Task: estimate the HSE06 + spin-orbit coupling result for n-type conduction in potassium hexahydroxoplumbate(IV) (space group R-3).
Answer: Seebeck coefficient S at T = 600 K and doping concentration 1e+18 cm⁻³ -493 μV/K, Seebeck coefficient S at T = 600 K and doping concentration 1e+19 cm⁻³ -298 μV/K and Seebeck coefficient S at T = 600 K and doping concentration 1e+20 cm⁻³ -124 μV/K

Task: estimate the HSE06 + spin-orbit coupling result for Cd₄S₃Te (space group R3m).
Answer: a-axis electrical conductivity per relaxation time σ/τ of the undoped material at 300 K 0.0011 ×10¹⁸ per Ω m s, a-axis electrical conductivity per relaxation time σ/τ of the undoped material at 600 K 0.091 ×10¹⁸ per Ω m s, a-axis electrical conductivity per relaxation time σ/τ of the undoped material at 900 K 0.47 ×10¹⁸ per Ω m s, intrinsic c-axis conductivity per unit relaxation time (σc/τ) at T = 300 K 0.00064 ×10¹⁸ per Ω m s, intrinsic c-axis conductivity per unit relaxation time (σc/τ) at T = 600 K 0.055 ×10¹⁸ per Ω m s and intrinsic c-axis conductivity per unit relaxation time (σc/τ) at T = 900 K 0.29 ×10¹⁸ per Ω m s

Task: estimate the r²SCAN + spin-orbit coupling result for holes in GeIrTe (space group P21/c) (remark: The undoped crystal's own electrons and holes change the coefficient by 10 μV/K or more up to 10¹⁸ per cm³ at 900 K, and the second set's often at heavier doping and lower temperature too. Those values hang on the gap, and on giving electrons and holes the same relaxation time. r2SCAN usually makes a gap too narrow. HSE06 gives these bands a gap of 1.32 eV).
Answer: Seebeck coefficient S at T = 600 K and doping concentration 1e+18 cm⁻³ 638 μV/K, Seebeck coefficient S at T = 600 K and doping concentration 1e+19 cm⁻³ 441 μV/K, Seebeck coefficient S at T = 600 K and doping concentration 1e+20 cm⁻³ 254 μV/K and Seebeck coefficient S at T = 600 K and doping concentration 1e+21 cm⁻³ 110 μV/K

Q: What does r²SCAN + spin-orbit coupling give for n-type conduction in F₄Ge₂O (space group Cc)?
A: The peak relaxation-time-normalized power factor at 300 K is 6.5 ×10¹⁰ W/(m K² s), the peak relaxation-time-normalized power factor at 600 K is 14 ×10¹⁰ W/(m K² s) and the peak relaxation-time-normalized power factor at 900 K is 20 ×10¹⁰ W/(m K² s).

Task: estimate the r²SCAN+U and HSE06 result for NiO₁₀P₂Ti₂ (space group P2₁/c).
Answer: ε∞ 3.62, ionic permittivity 7.49, refr. index 1.90, optical birefringence 0.182, reflectivity below the band gap 0.097 and electronic polarizability 19.2 Å³ per formula unit

Task: estimate the r2SCAN result for B₄BiGa₃O₁₂ (space group R32).
Answer: largest ωLO among the polar modes 1428 cm⁻¹

Task: estimate the r2SCAN result for S₅Y₆ (space group C2/m).
Answer: median phonon energy weighted by contribution to the resistivity at 77 K 14 meV

Q: What does r2SCAN give for N₃SrW (space group P1)?
A: The average self-force constant of Sr is 106 N/m, the average self-force constant of W is 702 N/m and the average self-force constant of N is 281 N/m.

Task: estimate the r2SCAN result for Ca3Cu2O4Cl2 (space group I4/mmm) (at 300 K).
Answer: median phonon group velocity (heat-carrying modes, κ_max direction) 2.5 km s⁻¹ and κ-weighted median phonon lifetime for transport along the most conductive direction 2.0 ps

Q: What does r²SCAN + spin-orbit coupling give for sodium arsenide (space group P6₃/mmc) (remark: The undoped crystal's own electrons and holes change the coefficient by 10 μV/K or more up to 10¹⁸ per cm³ at 600 K and up to 10¹⁹ at 900 K, and the second set's often at heavier doping and lower temperature too. Those values, of which some even have their sign reversed, hang on the gap, and on giving electrons and holes the same relaxation time. r2SCAN usually makes a gap too narrow. HSE06 gives these bands a gap of 0.66 eV)?
A: The σ/τ (undoped, 600 K) is 0.016 ×10¹⁸ per Ω m s and the σ/τ (undoped, 900 K) is 0.21 ×10¹⁸ per Ω m s.

Task: estimate the r²SCAN+U and HSE06 result for AlAsO₆V (space group P4₂nm).
Answer: largest ωLO among the polar modes 862 cm⁻¹

Q: What does HSE06 + spin-orbit coupling give for mobile holes (h⁺) in davanite (K₂O₁₅Si₆Ti)?
A: The Seebeck coefficient S at T = 900 K and doping concentration 1e+18 cm⁻³ is 774 μV/K, the Seebeck coefficient S at T = 900 K and doping concentration 1e+19 cm⁻³ is 575 μV/K, the Seebeck coefficient S at T = 900 K and doping concentration 1e+20 cm⁻³ is 376 μV/K and the Seebeck coefficient S at T = 900 K and doping concentration 1e+21 cm⁻³ is 173 μV/K.

Q: What does r2SCAN give for O₈SiSn₆ (space group F-43m) (remark: has imaginary modes)?
A: The ε∞ is 5.02, the refr. index is 2.24, the optical birefringence is 0.000, the reflectivity below the band gap is 0.146, the electronic polarizability is 38.0 Å³ per formula unit and the largest ωLO among the polar modes is 860 cm⁻¹.

Q: What does r²SCAN+U give for cubic B₇ClCr₃O₁₃?
A: The rms vibrational amplitude of chromium along a single axis at T = 0 K is 0.046 angstrom, the rms vibrational amplitude of boron along a single axis at T = 0 K is 0.050 angstrom, the rms vibrational amplitude of oxygen along a single axis at T = 0 K is 0.048 angstrom and the rms vibrational amplitude of chlorine along a single axis at T = 0 K is 0.069 angstrom.

Q: What does r²SCAN+U give for C₂FeO₆Zn (space group P-1) (at T = 600 K)?
A: The phonon frequency below which 50% of the heat is carried is 95 cm⁻¹ and the phonon frequency below which 90% of the heat is carried is 277 cm⁻¹.

Task: estimate the r2SCAN result for Be₃O₄Sr (space group P-62c).
Answer: powder d_eff 0.55 pm/V, max. d_SHG (all polarizations parallel) 0.79 pm/V and nonlinear optical Miller delta δM 0.071 pm/V

Task: estimate the HSE06 + spin-orbit coupling result for n-type conduction in monoclinic strontium aluminate.
Answer: Seebeck coefficient S at T = 300 K and doping concentration 1e+18 cm⁻³ -384 μV/K, Seebeck coefficient S at T = 300 K and doping concentration 1e+19 cm⁻³ -196 μV/K and Seebeck coefficient S at T = 300 K and doping concentration 1e+20 cm⁻³ -59 μV/K

Q: What does r2SCAN give for B₆Ba₂MgO₁₂ (space group R-3)?
A: The rms vibrational amplitude of barium along a single axis at T = 0 K is 0.037 angstrom, the rms vibrational amplitude of magnesium along a single axis at T = 0 K is 0.052 angstrom, the rms vibrational amplitude of boron along a single axis at T = 0 K is 0.055 angstrom and the rms vibrational amplitude of oxygen along a single axis at T = 0 K is 0.060 angstrom.

Q: What does r²SCAN+rVV10 give for In2Se5 (space group Cc) (at 300 K)?
A: The median phonon group velocity (heat-carrying modes, κ_max direction) is 1.0 km s⁻¹ and the κ-weighted median phonon lifetime for transport along the most conductive direction is 7.8 ps.

Task: estimate the r2SCAN result for AsPSiZn (space group I2₁2₁2₁).
Answer: (∂Eg/∂T)_V at 300 K -0.28 meV/K, fixed-lattice el-ph contribution to ΔEg(ZPR) -64 meV and constant-volume vibrational band-gap renormalisation at 300 K -118 meV

Task: estimate the r2SCAN result for L21 Fe₂SiTi.
Answer: maximum phonon frequency 470 cm⁻¹, maximum ωLO(Γ) 444 cm⁻¹, ⟨ωph⟩ 298 cm⁻¹, ΘD from the first moment of the phonon DOS 571 K, largest phonon band gap 0 cm⁻¹ and zero-point energy correction 55.4 meV per atom

Q: What does r2SCAN give for antimony(V) oxide (space group C2/c) (at T = 300 K)?
A: The force from third-order IFCs as % of that from second-order IFCs at classical thermal displacements is 14, the percentage share of four-phonon interactions in the scattering of heat-conducting phonons is 3 and the percent of lattice heat conduction due to interband phonon tunneling is 2.

Task: estimate the r2SCAN result for MgNa₂O₄Si (space group Pc) (remark: signs depend on the cell's orientation).
Answer: ionic Pockels tensor component r11^ion -0.99 pm/V, ionic Pockels tensor component r31^ion 0.74 pm/V, ionic Pockels tensor component r53^ion 0.49 pm/V, ionic Pockels tensor component r62^ion 0.46 pm/V, ionic Pockels tensor component r21^ion 0.40 pm/V and ionic Pockels tensor component r23^ion 0.03 pm/V

Task: estimate the r2SCAN result for Zn2SiS4 (space group I-42m).
Answer: max. thickness-shear k² 0.7 %, largest effective transverse piezoelectric coefficient of a clamped film 0.17 C m⁻² and maximum energy harvesting figure of merit 0.42 GPa